Calculated properties

When a freestanding sheet of GeSb2Te4 is calculated with revTPSS (remark: doubtful), the conduction band minimum below the vacuum level is 4.1 eV.
We ran PET-MAD-S 1.6 (machine-learned potential) on Sc2AgCu (P4mm) and found that its lowest q = 0 optical phonon frequency ν_opt (minus sign if imaginary) is 116.6 cm⁻¹.
When KScHf2O6 (P4/mmm) is calculated with DFT-PBE, the enthalpy of formation is -3.0 eV/atom.
Experiment gives MnPS3 (C2/m) a band gap of 3.0 eV (monoclinic). We ran vdW-DF on MnPS3 (C2/m) and found that its computed band gap is 1.1 eV.